Relaxed structures from a DFT study of CH3O adsorbed on Mo(321) precovered with 2.7 CH2CHCH2 per nm²

They can include metastable forms and reference structures, such as a clean host or a free molecule. Learned potentials proposed many of the starting structures, and made any amorphous part.

A slab (C10H18Mo66O), relaxed in rev-vdW-DF2 with the first 30 atoms held:
95
Lattice="9.9571 0 0 -1.9914 11.1768 0 0 0 25" pbc="T T F"
Mo 0 0 6
Mo 7.966 1.863 6
Mo 5.974 3.726 6
Mo 3.983 5.588 6
Mo 1.991 7.451 6
Mo 0 9.314 6
Mo 2.987 0.532 6.841
Mo 0.996 2.395 6.841
Mo 8.961 4.258 6.841
Mo 6.97 6.121 6.841
Mo 4.978 7.983 6.841
Mo 2.987 9.846 6.841
Mo 5.974 1.065 7.683
Mo 3.983 2.927 7.683
Mo 1.991 4.79 7.683
Mo 0 6.653 7.683
Mo 7.966 8.516 7.683
Mo 5.974 10.379 7.683
Mo 8.961 1.597 8.525
Mo 6.97 3.46 8.525
Mo 4.978 5.322 8.525
Mo 2.987 7.185 8.525
Mo 0.996 9.048 8.525
Mo -0.996 10.911 8.525
Mo 3.983 0.266 9.366
Mo 1.991 2.129 9.366
Mo 0 3.992 9.366
Mo 7.966 5.854 9.366
Mo 5.974 7.717 9.366
Mo 3.983 9.58 9.366
Mo 6.988 0.804 10.212
Mo 4.995 2.673 10.21
Mo 3.007 4.535 10.219
Mo 1.001 6.406 10.239
Mo -0.972 8.246 10.218
Mo 6.987 10.112 10.22
Mo 8.004 3.182 11.037
Mo 4.01 6.911 11.046
Mo 0.033 10.612 11.027
Mo 0.03 1.309 11.053
Mo 6.012 5.042 11.075
Mo 2.022 8.764 11.084
Mo 5.003 0.005 11.9
Mo 2.985 1.864 11.863
Mo 1.004 3.721 11.88
Mo -0.996 5.599 11.917
Mo 6.99 7.458 11.9
Mo 4.982 9.31 11.867
Mo 7.956 0.513 12.745
Mo 5.969 2.394 12.737
Mo 3.998 4.218 12.762
Mo 2.049 6.041 12.754
Mo 7.977 9.826 12.755
Mo 0.014 7.975 12.907
Mo 1.011 1.055 13.447
Mo 8.979 2.907 13.501
Mo 7.013 4.772 13.479
Mo 4.982 6.676 13.493
Mo 2.993 8.532 13.498
Mo 1.016 10.465 13.522
Mo 3.991 1.617 14.329
Mo 1.932 3.404 14.326
Mo 0.069 5.371 14.296
Mo 5.92 9.151 14.294
Mo 4.02 10.932 14.286
Mo 7.788 7.189 14.397
C 1.052 8.71 15.055
C 0.047 7.579 15.162
C 6.151 5.828 15.442
H 2.086 8.333 15.369
C 0.242 2.022 15.458
H 9.095 2.327 15.535
H 5.02 6.046 15.484
H 0.294 0.939 15.703
H 6.271 4.736 15.651
H 0.628 6.723 15.654
C 0.728 10.015 15.662
O 5.257 0.915 15.863
H -0.729 7.872 15.913
H -0.297 10.104 16.043
C 0.855 4.287 16.231
C 6.633 8.11 16.241
H 5.514 8.316 16.244
H 6.705 2.34 16.343
C 1.113 2.859 16.289
H -0.258 4.519 16.265
C 6.934 6.687 16.328
H 1.483 10.419 16.346
C 5.968 1.682 16.837
H 1.41 4.912 16.94
H 7.139 8.769 16.959
H 1.733 2.408 17.069
H 7.539 6.261 17.135
H 5.256 2.298 17.411
H 6.492 1 17.525

A slab (C10H18Mo66O), relaxed in rev-vdW-DF2 with the first 30 atoms held:
95
Lattice="9.9571 0 0 -1.9914 11.1768 0 0 0 25" pbc="T T F"
Mo 0 0 6
Mo 7.966 1.863 6
Mo 5.974 3.726 6
Mo 3.983 5.588 6
Mo 1.991 7.451 6
Mo 0 9.314 6
Mo 2.987 0.532 6.841
Mo 0.996 2.395 6.841
Mo 8.961 4.258 6.841
Mo 6.97 6.121 6.841
Mo 4.978 7.983 6.841
Mo 2.987 9.846 6.841
Mo 5.974 1.065 7.683
Mo 3.983 2.927 7.683
Mo 1.991 4.79 7.683
Mo 0 6.653 7.683
Mo 7.966 8.516 7.683
Mo 5.974 10.379 7.683
Mo 8.961 1.597 8.525
Mo 6.97 3.46 8.525
Mo 4.978 5.322 8.525
Mo 2.987 7.185 8.525
Mo 0.996 9.048 8.525
Mo -0.996 10.911 8.525
Mo 3.983 0.266 9.366
Mo 1.991 2.129 9.366
Mo 0 3.992 9.366
Mo 7.966 5.854 9.366
Mo 5.974 7.717 9.366
Mo 3.983 9.58 9.366
Mo 6.993 0.803 10.217
Mo 4.995 2.663 10.222
Mo 3.007 4.524 10.216
Mo 1.014 6.402 10.21
Mo -0.975 8.262 10.218
Mo 6.976 10.13 10.219
Mo 4.022 6.91 11.033
Mo 0.038 10.639 11.036
Mo 0.036 1.302 11.077
Mo 7.998 3.166 11.058
Mo 6.005 5.034 11.059
Mo 2.031 8.765 11.068
Mo 0.995 3.745 11.849
Mo 4.993 0.013 11.896
Mo 2.984 1.87 11.925
Mo 8.948 5.608 11.866
Mo 6.978 7.453 11.874
Mo 4.98 9.341 11.907
Mo 3.97 4.247 12.741
Mo 8.033 9.81 12.736
Mo 5.976 2.363 12.785
Mo 1.978 6.093 12.751
Mo 0.006 7.968 12.753
Mo 7.993 0.526 12.874
Mo 9.021 2.987 13.448
Mo 1.027 1.119 13.468
Mo 6.993 4.772 13.46
Mo 5.014 6.655 13.485
Mo 3.033 8.488 13.453
Mo 0.992 10.411 13.493
Mo -0.001 5.293 14.266
Mo 7.874 7.193 14.325
Mo 6.067 9.126 14.273
Mo 3.975 1.713 14.376
Mo 2.022 3.505 14.383
Mo 3.769 10.893 14.401
O 5.792 11.112 15.045
C 2.203 9.487 15.41
C 6.261 5.821 15.47
H 5.16 6.127 15.54
H 2.316 8.376 15.549
H 1.079 9.717 15.486
H 6.338 4.735 15.714
H 3.271 5.445 16
H 9.4 0.509 16.203
C 8.299 0.563 16.224
H 7.982 1.62 16.23
C 2.661 4.561 16.194
C 1.222 4.722 16.238
C 6.86 8.1 16.236
C 4.702 0.521 16.316
H 3.595 0.69 16.343
C 3.276 3.255 16.316
H 0.905 5.789 16.339
C 7.12 6.67 16.302
H 5.753 8.333 16.288
C 3.024 10.278 16.323
H 4.375 3.277 16.396
H 0.647 4.061 16.901
H 7.432 8.741 16.918
H 5.226 1.153 17.044
H 2.811 2.566 17.034
H 7.91 0.042 17.115
H 7.759 6.226 17.07
H 3.656 9.803 17.079

A slab (C10H18Mo66O), relaxed in rev-vdW-DF2 with the first 30 atoms held:
95
Lattice="9.9571 0 0 -1.9914 11.1768 0 0 0 25" pbc="T T F"
Mo 0 0 6
Mo 7.966 1.863 6
Mo 5.974 3.726 6
Mo 3.983 5.588 6
Mo 1.991 7.451 6
Mo 0 9.314 6
Mo 2.987 0.532 6.841
Mo 0.996 2.395 6.841
Mo 8.961 4.258 6.841
Mo 6.97 6.121 6.841
Mo 4.978 7.983 6.841
Mo 2.987 9.846 6.841
Mo 5.974 1.065 7.683
Mo 3.983 2.927 7.683
Mo 1.991 4.79 7.683
Mo 0 6.653 7.683
Mo 7.966 8.516 7.683
Mo 5.974 10.379 7.683
Mo 8.961 1.597 8.525
Mo 6.97 3.46 8.525
Mo 4.978 5.322 8.525
Mo 2.987 7.185 8.525
Mo 0.996 9.048 8.525
Mo -0.996 10.911 8.525
Mo 3.983 0.266 9.366
Mo 1.991 2.129 9.366
Mo 0 3.992 9.366
Mo 7.966 5.854 9.366
Mo 5.974 7.717 9.366
Mo 3.983 9.58 9.366
Mo 6.988 0.8 10.213
Mo 4.996 2.663 10.209
Mo 3.006 4.528 10.213
Mo 1.005 6.41 10.232
Mo -0.971 8.249 10.222
Mo 6.988 10.112 10.221
Mo 7.999 3.169 11.029
Mo 4.007 6.915 11.04
Mo 0.031 10.617 11.042
Mo 0.03 1.299 11.053
Mo 6.01 5.044 11.07
Mo 2.021 8.769 11.085
Mo 0.998 3.721 11.844
Mo 5.009 0.002 11.914
Mo 2.992 1.863 11.888
Mo -0.978 5.6 11.922
Mo 6.992 7.462 11.897
Mo 4.992 9.312 11.864
Mo 5.977 2.388 12.736
Mo 4.014 4.218 12.737
Mo 7.977 0.517 12.766
Mo 2.038 6.024 12.75
Mo 7.983 9.82 12.767
Mo 0.022 7.969 12.909
Mo 1.021 1.054 13.48
Mo 8.964 2.953 13.47
Mo 6.991 4.777 13.467
Mo 4.974 6.671 13.483
Mo 2.996 8.525 13.497
Mo 1.004 10.454 13.557
Mo 1.964 3.396 14.325
Mo 0.059 5.283 14.264
Mo 5.924 9.142 14.294
Mo 4.03 10.923 14.287
Mo 3.961 1.652 14.357
Mo 7.789 7.172 14.388
C 1.057 8.619 15.04
C 0.068 7.473 15.145
H 2.098 8.239 15.337
C 6.136 5.81 15.439
H 5.01 6.039 15.485
H 8.923 2.779 15.616
H 6.246 4.717 15.646
H 0.593 1.064 15.739
H 0.64 6.606 15.662
C 0.744 9.916 15.676
C 0.989 2.11 15.791
C -0.002 3.217 15.758
O 5.294 0.884 15.851
H -0.72 7.772 15.887
H -0.277 10.004 16.068
C 6.645 8.087 16.238
C 2.357 2.326 16.266
C 6.935 6.662 16.317
H 5.529 8.305 16.254
H 6.664 2.369 16.369
H 1.511 10.286 16.367
H 2.897 1.4 16.52
H -0.069 3.852 16.659
C 5.98 1.643 16.844
H 7.166 8.741 16.95
H 2.526 3.114 17.015
H 7.545 6.228 17.116
H 6.563 0.964 17.486
H 5.246 2.187 17.463

A slab (C10H18Mo66O), relaxed in rev-vdW-DF2 with the first 30 atoms held:
95
Lattice="9.9571 0 0 -1.9914 11.1768 0 0 0 25" pbc="T T F"
Mo 0 0 6
Mo 7.966 1.863 6
Mo 5.974 3.726 6
Mo 3.983 5.588 6
Mo 1.991 7.451 6
Mo 0 9.314 6
Mo 2.987 0.532 6.841
Mo 0.996 2.395 6.841
Mo 8.961 4.258 6.841
Mo 6.97 6.121 6.841
Mo 4.978 7.983 6.841
Mo 2.987 9.846 6.841
Mo 5.974 1.065 7.683
Mo 3.983 2.927 7.683
Mo 1.991 4.79 7.683
Mo 0 6.653 7.683
Mo 7.966 8.516 7.683
Mo 5.974 10.379 7.683
Mo 8.961 1.597 8.525
Mo 6.97 3.46 8.525
Mo 4.978 5.322 8.525
Mo 2.987 7.185 8.525
Mo 0.996 9.048 8.525
Mo -0.996 10.911 8.525
Mo 3.983 0.266 9.366
Mo 1.991 2.129 9.366
Mo 0 3.992 9.366
Mo 7.966 5.854 9.366
Mo 5.974 7.717 9.366
Mo 3.983 9.58 9.366
Mo 6.988 0.797 10.218
Mo 4.982 2.666 10.236
Mo 3.014 4.519 10.22
Mo 1.018 6.389 10.212
Mo -0.973 8.25 10.212
Mo 6.972 10.139 10.223
Mo 7.994 3.163 11.041
Mo 4.03 6.887 11.049
Mo 0.027 10.636 11.038
Mo 0.027 1.311 11.078
Mo 6.012 5.027 11.065
Mo 2.036 8.769 11.061
Mo 1.023 3.703 11.848
Mo 2.993 1.852 11.889
Mo -0.968 5.58 11.905
Mo 6.983 7.438 11.855
Mo 4.997 9.334 11.915
Mo 3.003 11.174 11.896
Mo 1.993 6.109 12.737
Mo 0 7.961 12.726
Mo 8.014 9.765 12.726
Mo 5.992 2.33 12.75
Mo 7.963 0.535 12.913
Mo 3.996 4.259 12.866
Mo 0.984 1.06 13.504
Mo 8.965 2.991 13.546
Mo 6.947 4.777 13.465
Mo 5.021 6.726 13.475
Mo 3.02 8.489 13.469
Mo 0.99 10.371 13.482
Mo 6.086 9.021 14.241
Mo 3.974 1.657 14.31
Mo 1.941 3.491 14.278
Mo -0.019 5.317 14.289
Mo 7.972 7.238 14.324
Mo 3.781 10.904 14.405
C 5.012 4.935 14.915
C 8.999 1.187 15.058
C 8.024 0.029 15.153
C 3.956 3.934 15.331
H 6.01 4.585 15.339
H 0.085 0.829 15.367
H 4.804 5.92 15.445
C 2.156 9.483 15.415
H 1.027 9.704 15.463
H 2.283 8.381 15.59
C 8.648 2.485 15.676
H 6.599 10.347 15.684
H 4.474 3.051 15.809
H 7.22 0.315 15.885
O -0.862 6.371 15.876
H 7.615 2.561 16.039
C 2.748 4.39 16.076
C 4.616 0.554 16.295
H 3.502 0.751 16.287
H 2.705 5.465 16.294
C 2.942 10.312 16.322
H 9.381 2.877 16.391
H 2.494 3.761 16.944
H 0.089 7.945 16.871
H 5.121 1.179 17.042
C -0.303 6.932 17.063
H 3.564 9.861 17.101
H 0.519 6.291 17.423
H -1.081 6.988 17.84

A slab (C9H15Mo66), relaxed in rev-vdW-DF2 with the first 30 atoms held:
90
Lattice="9.9571 0 0 -1.9914 11.1768 0 0 0 25" pbc="T T F"
Mo 0 0 6
Mo 7.966 1.863 6
Mo 5.974 3.726 6
Mo 3.983 5.588 6
Mo 1.991 7.451 6
Mo 0 9.314 6
Mo 2.987 0.532 6.841
Mo 0.996 2.395 6.841
Mo 8.961 4.258 6.841
Mo 6.97 6.121 6.841
Mo 4.978 7.983 6.841
Mo 2.987 9.846 6.841
Mo 5.974 1.065 7.683
Mo 3.983 2.927 7.683
Mo 1.991 4.79 7.683
Mo 0 6.653 7.683
Mo 7.966 8.516 7.683
Mo 5.974 10.379 7.683
Mo 8.961 1.597 8.525
Mo 6.97 3.46 8.525
Mo 4.978 5.322 8.525
Mo 2.987 7.185 8.525
Mo 0.996 9.048 8.525
Mo -0.996 10.911 8.525
Mo 3.983 0.266 9.366
Mo 1.991 2.129 9.366
Mo 0 3.992 9.366
Mo 7.966 5.854 9.366
Mo 5.974 7.717 9.366
Mo 3.983 9.58 9.366
Mo 6.993 0.809 10.21
Mo 5 2.672 10.214
Mo 3.011 4.525 10.224
Mo 1.001 6.4 10.238
Mo -0.972 8.241 10.218
Mo 6.986 10.111 10.219
Mo 8.004 3.184 11.041
Mo 4.01 6.904 11.044
Mo 0.033 10.607 11.026
Mo 0.039 1.311 11.057
Mo 6.016 5.043 11.076
Mo 2.022 8.755 11.075
Mo 3.016 1.848 11.909
Mo 1.008 3.715 11.883
Mo -0.989 5.601 11.92
Mo 6.993 7.456 11.898
Mo 4.982 9.307 11.87
Mo 3.024 11.166 11.889
Mo 7.966 0.522 12.739
Mo 5.995 2.4 12.761
Mo 4.012 4.233 12.769
Mo 2.054 6.047 12.756
Mo 7.979 9.828 12.751
Mo 0.018 7.977 12.912
Mo 0.988 1.039 13.454
Mo 8.982 2.914 13.499
Mo 7.02 4.781 13.486
Mo 4.987 6.677 13.492
Mo 2.99 8.505 13.492
Mo 1.015 10.437 13.512
Mo 3.977 1.591 14.249
Mo 4.007 10.949 14.222
Mo 1.914 3.418 14.318
Mo 0.074 5.376 14.299
Mo 5.912 9.168 14.287
Mo 7.786 7.203 14.393
C 1.068 8.714 15.055
C 0.049 7.593 15.173
C 6.155 5.835 15.447
H 2.097 8.326 15.368
C 0.218 2.018 15.456
H 9.074 2.321 15.544
H 5.024 6.048 15.484
H 0.27 0.933 15.698
H 6.278 4.745 15.665
H 0.62 6.734 15.669
C 0.763 10.028 15.672
H -0.724 7.896 15.922
H -0.255 10.13 16.067
C 0.857 4.276 16.235
C 6.626 8.125 16.232
H 5.506 8.329 16.231
C 1.102 2.847 16.28
H -0.252 4.52 16.276
C 6.931 6.706 16.327
H 1.526 10.393 16.371
H 1.424 4.892 16.942
H 7.128 8.792 16.945
H 1.73 2.389 17.049
H 7.542 6.289 17.133
